Calculated properties

TaSiC2 [R3m]
functional: LDA
electronic density of states near the Fermi level (within about 0.4 eV): 0.350 states/eV per atom

alpha-zirconium, neutral H at an interstitial site, 36-atom supercell
functional: PBEsol
electronic density of states near the Fermi level (within about 0.4 eV): 1.092 states/eV per atom

ordered WGe0.5Si1.5 [Pm]
functional: PBEsol
electronic density of states near the Fermi level (within about 0.4 eV): 0.156 states/eV per atom

NbMo3S8 [Pmm2], neutral antisite Nb on the Mo sublattice (site 2 of 3), 24-atom supercell
functional: rVV10
remark: doubtful
electronic density of states near the Fermi level (within about 0.4 eV): 0.360 states/eV per atom

ordered Ta0.5Nb0.5N [P-6]
functional: PBE
electronic density of states near the Fermi level (within about 0.4 eV): 0.116 states/eV per atom

TiAlGa2O6 [R3]
functional: WC
electronic density of states near the Fermi level (within about 0.4 eV): 0.340 states/eV per atom
spin polarization near the Fermi level: 94.36 %
maximum spin magnetic moment on a single atom: 0.735 Bohr magnetons

Ti5Ga3 [P63/mcm], Zn substituting for Ga, 16.7% Zn
functional: PBEsol
electronic density of states near the Fermi level (within about 0.4 eV): 1.067 states/eV per atom

WMoGe2Si2 [P4mm], substitutional Mn on the W site, substituted fraction x = 1/4
functional: PBEsol
electronic density of states near the Fermi level (within about 0.4 eV): 0.227 states/eV per atom
spin polarization near the Fermi level: 7.96 %
net spin magnetisation per cell: 0.796 Bohr magnetons
maximum spin magnetic moment on a single atom: 0.945 Bohr magnetons

CaMnSi [P4/nmm], Al substituting for Si, 25% Al
functional: LDA
electronic density of states near the Fermi level (within about 0.4 eV): 0.816 states/eV per atom
spin polarization near the Fermi level: -29.09 %
net spin magnetisation per cell: 7.661 Bohr magnetons
maximum spin magnetic moment on a single atom: 1.893 Bohr magnetons

MgCu [P4mm]
functional: r2SCAN
electronic density of states near the Fermi level (within about 0.4 eV): 0.297 states/eV per atom

La2Pd3IrGe4 [P4mm]
functional: PBEsol
electronic density of states near the Fermi level (within about 0.4 eV): 0.589 states/eV per atom

Si2GeSn [P3m1], Mg substituting for Sn, 25% Mg
functional: LAK
electronic density of states near the Fermi level (within about 0.4 eV): 0.154 states/eV per atom

Ba [Im-3m], Cs substituting for Ba, 1 in 32
functional: optB88-vdW
electronic density of states near the Fermi level (within about 0.4 eV): 1.062 states/eV per atom

MnPd2 [Pnma], neutral antisite Mn on the Pd sublattice (site 1 of 2), 24-atom supercell
functional: r2SCAN
electronic density of states near the Fermi level (within about 0.4 eV): 0.374 states/eV per atom
spin polarization near the Fermi level: -4.68 %
net spin magnetisation per cell: 4.519 Bohr magnetons
maximum spin magnetic moment on a single atom: 4.174 Bohr magnetons

InAl3N3As [P3m1], Zn substituting for In, under +3% of biaxial strain in the (0001) plane (on the ordered crystal's own axes), 1 in 4
functional: optB88-vdW
remark: doubtful
electronic density of states near the Fermi level (within about 0.4 eV): 0.076 states/eV per atom

Au4CoCuSn2 [I4mm]
functional: PBE
electronic density of states near the Fermi level (within about 0.4 eV): 0.616 states/eV per atom
spin polarization near the Fermi level: -45.18 %
maximum spin magnetic moment on a single atom: 1.257 Bohr magnetons